compound & symmetry & system & method & E_vac − EF [eV] \\
\hline
(100)-oriented Hf8Si surface & #139 & 18.6 Å thick layer & DFT (LDA) & 3.24 \\